Computed values

According to DD-PBE0, substitutional F at the O site in amorphous Ga<sub>2</sub>O<sub>3</sub> (at an O site originally bonded to Ga at 1.86 Å, Ga at 1.94 Å, Ga at 2.05 Å, Ga at 2.08 Å) (remark: a learned potential made the glass; not checked against measurements; one site in one model; the ion has left its site, so it's more like an interstitial near a neutral vacancy; a lower form of another sort isn't counted) has a transition level below conduction band (+1/-1) of 0.47 eV. At the DFT (r2SCAN) level, barium and niobium co-doped HfO<sub>2</sub>, monoclinic P21/c polymorph, 3.12% and 6.25% of cation sites respectively (stress-free, one quasi-random Hf29Nb2BaO64 cell) (remark: not checked against measurements) shows a shortest edge of the pseudocubic cell of 5.133 Å, a middle edge of the pseudocubic cell of 5.199 Å and a longest edge of the pseudocubic cell of 5.300 Å. At the HSE06 (partly with r²SCAN force constants) + T-matrix and Boltzmann transport level, arsenic-site nitrogen (N<sub>As</sub>) in cubic AsB (neutral) (remark: the same calculation in r2SCAN missed its lab check) shows a threshold defect concentration (lowering the lattice thermal conductivity at 300 K by 10%) of 6.9e+17 cm⁻³ and a threshold defect concentration (lowering the lattice thermal conductivity at 300 K by 50%) of 7.8e+18 cm⁻³. According to HSE06-D3(BJ)//r²SCAN+rVV10, the reaction O-H* + Zr(NEtMe)4 → O-Zr(NEtMe)3* + HNEtMe (first ligand exchange) on hydroxylated α-Al<sub>2</sub>O<sub>3</sub>(0001) with 15.3 bridging OH/nm² (1.37 nm² cell) (remark: r2SCAN+rVV10 missed its lab check on barriers; includes a rearrangement after desorption) has an overall barrier (largest rise from any state to a later one, desorption included) of 0.46 eV. According to DFT (r2SCAN), an O atom (bonded to 1 In and 2 Ga; 3.26 Å from the defect) at an O vacancy holding one H (charge +1; as H on metal; the missing O was bonded to 2 In and 2 Zn; nearest metals Zn at 1.9 Å, In at 2.0 Å, In at 2.4 Å, Zn at 2.5 Å and Zn at 3.8 Å) in glassy InGaZnO<sub>4</sub> (remark: such values missed their lab check; a learned potential made the glass) has a quadrupole coupling C_Q of ¹⁷O of 4.75 MHz and a field-gradient asymmetry η of 0.34. At the r²SCAN+rVV10 level, the reaction N-H* + Hf(MeCp)2Me2 → N-Hf(MeCp)2Me* + CH4 (Hf(MeCp)2Me2 = dimethylbis(methylcyclopentadienyl)hafnium) at a full inhibitor layer of acetic acid (bound by AcOH + NH2* → C2H3O2* + NH3; 4.3 per nm²) on amorphous Si<sub>3</sub>N<sub>4</sub> with surface densities of 4.3 NH<sub>2</sub> and 4.3 NH per nm² (1.16 nm² cell) (remark: one patch of a glass that a learned potential made; the slab has a lower form) shows a Bader charge of the reacting N atom at the transition state of -2.16 e, a Bader charge of the reacting H atom at the transition state of 0.30 e, a Bader charge of the reacting Hf atom at the transition state of 2.19 e and a Bader charge of the reacting C atom at the transition state of -0.42 e. At the optB88-vdW//rev-vdW-DF2 level, Si<sub>2</sub>H<sub>6</sub> on CH<sub>2</sub>CHCH<sub>2</sub>-covered, Si-terminated CoSi<sub>2</sub>(111) (CH<sub>2</sub>CHCH<sub>2</sub> coverage 6.3 nm⁻²) (1.12 nm² cell) (remark: the same calculation in rev-vdW-DF2 missed its lab check on clean surfaces; the surface itself rearranges; the search may have missed a lower arrangement of the layer) shows an adsorption energy (negative if bound) of -0.52 eV and a change in adsorption energy from the clean surface (positive if weaker) of -0.09 eV. At the optB88-vdW//r²SCAN+rVV10 level, the reaction [C4H11OSi]* + Hf(NMe2)4 → NMe2* + [C4H11OSi]Hf(NMe2)3* (Hf(NMe2)4 = tetrakis(dimethylamido)hafnium) at a full inhibitor layer of methoxytrimethylsilane (bound by SiMe3(OMe) → SiC4H11O* + ½ H2; 2.7 per nm²) on bare W(110) surface (1.48 nm² cell) (remark: not checked against measurements) shows a reaction energy (from the separated reactants to the adsorbed products) of 0.75 eV. At the ωB97M-V//r²SCAN+rVV10 level, the reaction Ge2H6 → Ge2H5* + H* (with the H going to the surface's O, opening one of the surface's Si-O bonds) on dried a-SiO<sub>2</sub> substrate with strained Si exposed at the surface and free OH at 1.4 groups/nm² (1.45 nm² cell) (remark: not checked against measurements; one patch of a glass that a learned potential made; the slab has a lower form) shows a reaction energy (from the separated reactants to the adsorbed products) of -1.28 eV. At the PBE0-D3(BJ)/SMD//B3LYP-D4 level, the reaction in which H<sub>3</sub>PO<sub>4</sub> in water splits the Si–N bond of SiF-NH at one vertex of a Si<sub>4</sub>(NH)<sub>6</sub> cage mimicking silicon nitride (all other vertices bearing H) (3 further explicit waters, etchant at 1 mol/L, associative path) (remark: this method missed its lab check; the change with temperature is unreliable; ωB97M-V's Si-N barriers are far below those from measured etch rates) shows a log10 of the Eyring rate per bond in s⁻¹ (80 °C, 1 mol/L of etchant) of 8.0 and a log10 of the Eyring rate per bond in s⁻¹ (160 °C, 1 mol/L of etchant) of 7.1. At the RPBE-D3//r²SCAN+rVV10 level, GaN(10-10) with one OH on each top Ga and one H on each top N, with adsorbed HfCl<sub>4</sub> (coverage 1.01 per nm², intact) (remark: not checked against measurements) shows an adsorption energy (negative if bound) of -2.03 eV. According to DFT (r2SCAN), an O vacancy holding one H in amorphous Ga-Zn oxide (Ga:Zn = 5:1) (charge 0, with H bonded to Ga at 1.57 Å, and 2.45 Å from the nearest O) (remark: a learned potential made the glass) has a Bader charge of H of -0.40 e. At the hybrid DFT (HSE06) level, O vacancy with added F near the amorphous Al<sub>2</sub>O<sub>3</sub>/amorphous InGaZnO<sub>4</sub> interface (5.1 Å into the amorphous Al2O3 from interface 2) (remark: one site in one model; includes a wider rearrangement of the stack; a lower structure may be missing; not checked against measurements) shows a binding energy (positive if bound) relative to interstitial F 4.2 Å into the amorphous Al2O3 (Fermi level at the VBM of amorphous InGaZnO4) of 0.78 eV, a binding energy (positive if bound) relative to interstitial F 4.2 Å into the amorphous Al2O3 (Fermi level at mid-gap of amorphous InGaZnO4) of 0.78 eV and a binding energy (positive if bound) relative to interstitial F 4.2 Å into the amorphous Al2O3 (Fermi level at the CBM of amorphous InGaZnO4) of 0.78 eV. At the HISS + transition-state theory with a kT/h prefactor level, oxygen vacancy (V_O) close to the interface between amorphous HfO<sub>2</sub> and amorphous In<sub>2</sub>O<sub>3</sub> (0.0 Å into the amorphous HfO2 from interface 1, total charge +2, reaction: H in the O vacancy + H on a nearby anion → the vacancy + H2) (remark: one path at one site in one model; the start differs between HSE06 and r2SCAN; not checked against measurements) shows a log10 of the zero-point-corrected forward rate per second (at 125 °C) of -1.7 and a log10 of the zero-point-corrected forward rate per second (at 400 °C) of 4.5. At the DFT (PBEsol) level, polar orthorhombic (Pca21) HfO2 with Gd on 6.25% of the cation sites and compensating vacancies on 1.56% of the O sites ((001) film at +3% biaxial strain, one quasi-random Hf30Gd2O63 cell, single domain, axis 1 the long one and 3 along the polarization as counted from fluorite) (remark: not checked against measurements) shows a piezoelectric constant d33,f of a clamped film (along its normal) of -9.86 pm/V. According to r²SCAN ΔSCF on HSE06 geometries, a Zr atom (bonded to 7 O at 1.97 to 2.67 Å; 2.6 Å from the defect's centre; 1.2 Å into the orthorhombic Hf0.5Zr0.5O2 from the interface) at interstitial H (charge +1; 0.4 Å into the orthorhombic Hf0.5Zr0.5O2 from the interface) in a stack of orthorhombic Hf<sub>0.5</sub>Zr<sub>0.5</sub>O<sub>2</sub>(100)/amorphous SiO<sub>2</sub> stack (remark: atoms' shifts narrowly missed their lab check; one small model of the interface; the alloy is an ordered stand-in) has a core-level Zr 3d binding-energy shift (relative to the mean line inside the orthorhombic Hf0.5Zr0.5O2 without the defect) of 0.60 eV.